At the RPBE level, a (001) slab of MnRh<sub>2</sub>ZnSb in P4/nmm (remark: on (001), next to Mn) shows a RPBE activation energy for O<sub>2</sub>* dissociation of 0.43 eV.